DFT results

crystal, space group, case, functional, E_surf [J m⁻²]
ZrMg2Sc3, P4/mmm, (001)-oriented surface, r2SCAN meta-GGA, 0.98
stannite HgCu2SiTe4, I-42m, (102)-oriented surface, r2SCAN+rVV10, 0.48
AlTb2, Pnma, (101)-oriented surface, r2SCAN meta-GGA, 1.16
Ga3ZnTi5, P6_3/mcm, (10-10)-oriented surface, r2SCAN meta-GGA, 1.82